compound, system, method, remark, result
amorphous In-Ga-Zn-O (In:Ga:Zn = 2:3:1), "O atom (bonded to 1 In and 2 Ga; 2.75 Å from the defect) at an O vacancy holding two H (charge 0; as two H on metals; the missing O was bonded to 2 In, 1 Ga and 1 Zn; nearest metals In at 1.8 Å, Ga at 2.1 Å, Zn at 2.4 Å, In at 2.4 Å and In at 3.4 Å)", r2SCAN, such values missed their lab check; a learned potential made the glass, ¹⁷O quadrupole coupling constant (C_Q) 4.85 MHz; EFG asymmetry parameter η 0.42
Si-N cleavage reaction in the SiN_x wet etch by aqueous H2SO4 (model cluster Si(NH2)3-NHSiH3), "explicit solvation by 3 extra waters, 1 molar etchant in preassociated form, associative channel", PBE0-D3(BJ)/SMD//B3LYP-D4, this method missed its lab check, "Gibbs energy of the Si–O bond-forming transition state TS4 referenced to infinitely separated reactants at 25 °C -71.5 kJ mol⁻¹; G_rel of the 4th intermediate (adduct, 25 °C, separated reactants as reference) -125.4 kJ mol⁻¹; relative free energy ΔG of the adduct IM5 at 25 °C (separated reactants taken as zero) -79.9 kJ mol⁻¹; ΔG(isolated reactants → adduct IM6) at 25 °C -89.7 kJ mol⁻¹; Gibbs energy of the seventh transition state relative to the separated reactants (Si-N breaks, 25 °C) -66.2 kJ/mol; ΔG of the product complex vs. separated reactants (25 °C) -114.4 kJ mol⁻¹"